First-principles data

Within DD-r2SCANH with spin-orbit coupling, SrTe3O8 (space group P4_2/m, #84) is found to have a bandgap difference (lowest direct − fundamental, DD-r2SCANH) of 0.04 eV. Within DD-r2SCANH with spin-orbit coupling, bismuthyl nitrate (space group Aem2, #39) is found to have a bandgap difference (lowest direct − fundamental, DD-r2SCANH) of 0.34 eV. Within DD-r2SCANH with spin-orbit coupling, CaGa4O7 (calcium gallium oxide) (space group C2/c, #15) is found to have a bandgap difference (lowest direct − fundamental, DD-r2SCANH) of 0.00 eV. SrCa3O4 (strontium calcium oxide) (space group Cmmm, #65) was studied in DD-r2SCANH with spin-orbit coupling, where its bandgap difference (lowest direct − fundamental, DD-r2SCANH) equals 0.03 eV. Al6Ge5 (aluminum germanide) (space group R-3c, #167) was studied in DD-r2SCANH with spin-orbit coupling, where its bandgap difference (lowest direct − fundamental, DD-r2SCANH) equals 0.31 eV. lithium lead iodide (space group P2_1/m, #11) was studied in DD-r2SCANH with spin-orbit coupling, where its bandgap difference (lowest direct − fundamental, DD-r2SCANH) equals 0.03 eV. Al2Ge2O7 (space group C2/c, #15) was studied in DD-r2SCANH with spin-orbit coupling, where its bandgap difference (lowest direct − fundamental, DD-r2SCANH) equals 0.00 eV. Within DD-r2SCANH with spin-orbit coupling, Zn3BeTe4 (zinc beryllium telluride) (space group P-43m, #215) is found to have a bandgap difference (lowest direct − fundamental, DD-r2SCANH) of 0.03 eV. Within DD-r2SCANH with spin-orbit coupling, lithium thiogallate (space group Pna2_1, #33) is found to have a bandgap difference (lowest direct − fundamental, DD-r2SCANH) of 0.00 eV. Within DD-r2SCANH with spin-orbit coupling, AgInSnS4 (space group Imma) is found to have a bandgap difference (lowest direct − fundamental, DD-r2SCANH) of 0.11 eV. Within DD-r2SCANH with spin-orbit coupling, lutetium hafnate pyrochlore is found to have a bandgap difference (lowest direct − fundamental, DD-r2SCANH) of 0.00 eV. Si3As4 (space group P-43m, #215) was studied in DD-r2SCANH with spin-orbit coupling, where its bandgap difference (lowest direct − fundamental, DD-r2SCANH) equals 0.05 eV. Ga2SbP (space group P-4m2, #115) was studied in DD-r2SCANH with spin-orbit coupling, where its bandgap difference (lowest direct − fundamental, DD-r2SCANH) equals 0.00 eV. Within DD-r2SCANH with spin-orbit coupling, CuMg2InS4 (copper magnesium indium sulfide) (space group I-42m, #121) is found to have a bandgap difference (lowest direct − fundamental, DD-r2SCANH) of 0.00 eV. Within DD-r2SCANH with spin-orbit coupling, Mg2CdZn2S5 (magnesium cadmium zinc sulfide) (space group I-4m2, #119) is found to have a bandgap difference (lowest direct − fundamental, DD-r2SCANH) of 0.00 eV. NaLaFeH6 (sodium lanthanum iron hydride) (space group F-43m, #216) was studied in DD-r2SCANH with spin-orbit coupling, where its bandgap difference (lowest direct − fundamental, DD-r2SCANH) equals 0.14 eV. Within DD-r2SCANH with spin-orbit coupling, CuAlTeS (space group Cc, #9) is found to have a bandgap difference (lowest direct − fundamental, DD-r2SCANH) of 0.00 eV. Within DD-r2SCANH with spin-orbit coupling, Sr2CdP2 (strontium cadmium phosphide) (space group Cmc2_1, #36) is found to have a bandgap difference (lowest direct − fundamental, DD-r2SCANH) of 0.00 eV. Within DD-r2SCANH with spin-orbit coupling, ZnBeTe2 (zinc beryllium telluride) (space group I-42d, #122) is found to have a bandgap difference (lowest direct − fundamental, DD-r2SCANH) of 0.08 eV. MgCdS2 (magnesium cadmium sulfide) (space group P-4m2, #115) was studied in DD-r2SCANH with spin-orbit coupling, where its bandgap difference (lowest direct − fundamental, DD-r2SCANH) equals 0.00 eV. Within DD-r2SCANH, aluminum sulfide (space group Cc, #9) is found to have a bandgap difference (lowest direct − fundamental, DD-r2SCANH) of 0.12 eV. spinel zinc thioaluminate was studied in DD-r2SCANH with spin-orbit coupling, where its bandgap difference (lowest direct − fundamental, DD-r2SCANH) equals 0.00 eV. wolframite indium niobate was studied in DD-r2SCANH with spin-orbit coupling, where its bandgap difference (lowest direct − fundamental, DD-r2SCANH) equals 0.13 eV. AgHgS (silver mercury sulfide) (space group P2_1/c, #14) was studied in DD-r2SCANH with spin-orbit coupling, where its bandgap difference (lowest direct − fundamental, DD-r2SCANH) equals 0.14 eV. In2TeS4 (space group P4_2/mcm, #132) was studied in DD-r2SCANH with spin-orbit coupling, where its bandgap difference (lowest direct − fundamental, DD-r2SCANH) equals 0.17 eV. Within DD-r2SCANH, KNaS2 (potassium sodium sulfide) (space group P-62m, #189) is found to have a bandgap difference (lowest direct − fundamental, DD-r2SCANH) of 0.45 eV. ordered inverse spinel zinc orthotitanate was studied in DD-r2SCANH with spin-orbit coupling, where its bandgap difference (lowest direct − fundamental, DD-r2SCANH) equals 0.00 eV. BaSiO3 (space group P21/c) was studied in DD-r2SCANH with spin-orbit coupling, where its bandgap difference (lowest direct − fundamental, DD-r2SCANH) equals 0.00 eV. Within DD-r2SCANH with spin-orbit coupling, monoclinic gallium(III) sulfide (space group Cc, #9) is found to have a bandgap difference (lowest direct − fundamental, DD-r2SCANH) of 0.00 eV. Within DD-r2SCANH with spin-orbit coupling, Ti3Sn2O10 (titanium tin oxide) (space group Cmm2, #35) is found to have a bandgap difference (lowest direct − fundamental, DD-r2SCANH) of 0.00 eV. β-Sr2SiO4 (space group P21/c) was studied in DD-r2SCANH with spin-orbit coupling, where its bandgap difference (lowest direct − fundamental, DD-r2SCANH) equals 0.04 eV. Within DD-r2SCANH with spin-orbit coupling, Cd5ZnO6 (cadmium zinc oxide) (space group C2/m, #12) is found to have a bandgap difference (lowest direct − fundamental, DD-r2SCANH) of 0.03 eV.